DFT results

compound; space group; case; method; remark; formation energy from the elements [eV atom⁻¹]
Cu5NiCo; C2/c; -; r2SCAN; doubtful; 0.1
TiTe5; Cmcm; -; r2SCAN+D3(BJ); -; -0.4
Al4Ga4N7As; Cm; -; PBEsol+D3; doubtful: it includes the strain energy of another functional's geometry; -0.8
Ti4VGa5; P4/mmm; -; HSE06; doubtful: it includes the strain energy of another functional's geometry; -0.5
Ga3SiCP3; Pm; -; PBEsol; -; -0.1
BaPtAuBiSb; P21/m; -; PET-OMat-S (machine-learned potential); -; -0.7
VZr2Se6; R-3; -; LDA; -; -1.1
NaRb2As; P6_3/mmc; -; OFR2; doubtful: it includes the strain energy of another functional's geometry; -0.4
ordered In0.8Al0.2P0.6Sb0.4; I-4m2; -; PBEsol; -; -0.1
SiTe; P-3m1; 2D sheet, layer number N = 1; rVV10; -; 0.2
ZrMo2Ga4; I4/mmm; -; PBEsol; -; -0.3
ordered SrMgSi0.5Sn0.5; P2_1/m; -; HSE06; -; -0.5
Sn3AuBa; I4mm; -; HSE06; doubtful: it includes the strain energy of another functional's geometry; -0.5
BaRh2In; R-3m; -; SevenNet-0 (machine-learned potential); -; -0.3
Zn3HgCd2S6; Pm; -; PBEsol; -; -0.6
YIrZn; Cmcm; -; HSE06; doubtful: it includes the strain energy of another functional's geometry; -0.8
LaTlSeTe; R3m; -; rSCAN; doubtful: it includes the strain energy of another functional's geometry; -1.5
ZnV2N; R-3m; -; PET-OMat-S (machine-learned potential); -; -0.7
AgSrBa2; R3m; -; r2SCAN+D3(BJ)-ATM; -; 0.0
HfNa2I6; R-3; 2D sheet, layer number N = 1; PET-OMat-S+D3(BJ) (machine-learned potential); -; -1.3
ordered SrTe0.75S0.25; Pm-3m; -; PBEsol; -; -1.8
ordered Cs0.25Rb0.75PbBr3; Im-3m; -; SCAN; doubtful: it includes the strain energy of another functional's geometry; -1.5
CeNi9Si2; I41/amd; -; r2SCAN+rVV10; doubtful: it includes the strain energy of another functional's geometry; -0.4
TaHf2Se6; R-3; -; rev-vdW-DF2; -; -1.1